{"compound": "aluminum nitride (AlN)", "system": "Zn_Al–Li_Al center, charge -1, spin 1, about Cs symmetry, nucleus: Al with 4 N at 1.87 to 1.91 Å, 1.91 Å from the atom with the most spin", "method": "PBEsol on HSE06 geometries", "remark": "the isotropic part lacks core polarization", "isotropic ²⁷Al hyperfine coupling a [MHz]": -9.10, "axial ²⁷Al hyperfine coupling b (A∥ = a + 2b) [MHz]": 0.46}
{"compound": "alpha-Al2O3", "space_group": "R-3c", "system": "Ca on Al's site next to Zn on Al's site, charge -1, spin 1/2, about C1 symmetry, nucleus: Al with 6 O at 1.85 to 1.96 Å, 1.91 Å from the atom with the most spin", "method": "PBEsol on HSE06 geometries", "remark": "the isotropic part lacks core polarization", "isotropic ²⁷Al hyperfine coupling a [MHz]": -9.14, "axial ²⁷Al hyperfine coupling b (A∥ = a + 2b) [MHz]": 1.61}